First-principles data

- Si(001)-(2×1):Cl, reaction GeH4(g) + Cl* → H* + GeH3Cl(g) (exchange with a surface group; the two bonds swap partners) at a surface Si atom, 2.36 nm² cell: transition-state theory on RPBE//r2SCAN+rVV10 (remark: not checked against measurements) log10 of the rate of crossing the barrier in s⁻¹ (from the gas at 1 Torr, per free site, 400 °C) -13.9, log10 of the rate of crossing the barrier in s⁻¹ (from the gas at 1 Torr, per free site, 600 °C) -9.9, log10 of the rate of crossing the barrier in s⁻¹ (from the gas at 1 Torr, per free site, 800 °C) -7.4, log10 of the rate of crossing the barrier in s⁻¹ (from the gas at 1 Torr, per free site, 1000 °C) -5.7
- a-SiO₂ with 4.1 OH/nm², reaction O-H* + SiH2I2 → O-SiH2I* + HI (first ligand exchange), 1.45 nm² cell: transition-state theory on ωB97M-V//r2SCAN+rVV10 (remark: r2SCAN+rVV10 missed its lab check on barriers; one patch of a glass that a learned potential made) log10 of the rate of crossing the barrier in s⁻¹ (from the gas at 1 Torr, per free site, 100 °C) -4.1, log10 of the rate of crossing the barrier in s⁻¹ (from the gas at 1 Torr, per free site, 200 °C) -3.3, log10 of the rate of crossing the barrier in s⁻¹ (from the gas at 1 Torr, per free site, 300 °C) -2.8, log10 of the rate of crossing the barrier in s⁻¹ (from the gas at 1 Torr, per free site, 400 °C) -2.4, log10 of the rate constant of crossing the barrier in s⁻¹ (from the adsorbed state, 100 °C) -1.3, log10 of the rate constant of crossing the barrier in s⁻¹ (from the adsorbed state, 200 °C) 1.4
- Cl-terminated Ge(110), reaction H(g) + Cl* → HCl(g) (abstraction by a radical) at a surface Ge atom, 1.36 nm² cell: transition-state theory on RPBE//r2SCAN+rVV10 (remark: r2SCAN+rVV10 missed its lab check on barriers; includes the strain of a crowded layer) log10 of the rate of crossing the barrier in s⁻¹ (from the gas at 1 Torr, per free site, 300 °C) 5.7
- H-covered 4H-SiC(0001), reaction NH2(g) + H* → NH3(g) (abstraction by a radical) at a surface Si atom, 0.98 nm² cell: transition-state theory on HSE06-D3(BJ)//r2SCAN+rVV10 with a ωB97M-V cluster correction (remark: r2SCAN+rVV10 missed its lab check on barriers) log10 of the rate of crossing the barrier in s⁻¹ (from the gas at 1 Torr, per free site, 1100 °C) 3.8, log10 of the rate of crossing the barrier in s⁻¹ (from the gas at 1 Torr, per free site, 1350 °C) 4.0, log10 of the rate of crossing the barrier in s⁻¹ (from the gas at 1 Torr, per free site, 1600 °C) 4.1
- H-terminated Si₀.₅Ge₀.₅(001)-(2×1) apart from the reaction site, pseudomorphically strained to Si (−2.0%), reaction SiH2Cl2(g) → SiH2Cl* + Cl* (dissociative adsorption) at the two atoms of one dimer (bare Si and bare Si), 2.36 nm² cell: transition-state theory on HSE06-D3(BJ)//r2SCAN+rVV10 (remark: r2SCAN+rVV10 missed its lab check on barriers; one random arrangement of the alloy) log10 of the rate of crossing the barrier in s⁻¹ (from the gas at 1 Torr, per free site, 400 °C) 4.3, log10 of the rate of crossing the barrier in s⁻¹ (from the gas at 1 Torr, per free site, 600 °C) 3.6, log10 of the rate of crossing the barrier in s⁻¹ (from the gas at 1 Torr, per free site, 800 °C) 3.3, log10 of the rate of crossing the barrier in s⁻¹ (from the gas at 1 Torr, per free site, 1000 °C) 3.1
- β-Si₃N₄(0001) surface with 6.0 NH₂/nm² and 6.0 NH/nm², reaction N-H* + AlMe2Cl → N-AlMeCl* + CH4 (first ligand exchange), 1.50 nm² cell: transition-state theory on rev-vdW-DF2//r2SCAN+rVV10 (remark: r2SCAN+rVV10 missed its lab check on barriers) log10 of the rate of crossing the barrier in s⁻¹ (from the gas at 1 Torr, per free site, 300 °C) 1.9, log10 of the rate of crossing the barrier in s⁻¹ (from the gas at 1 Torr, per free site, 400 °C) 1.5, log10 of the rate constant of crossing the barrier in s⁻¹ (from the adsorbed state, 100 °C) -3.5, log10 of the rate constant of crossing the barrier in s⁻¹ (from the adsorbed state, 200 °C) 0.0, log10 of the rate constant of crossing the barrier in s⁻¹ (from the adsorbed state, 300 °C) 2.2, log10 of the rate constant of crossing the barrier in s⁻¹ (from the adsorbed state, 400 °C) 3.8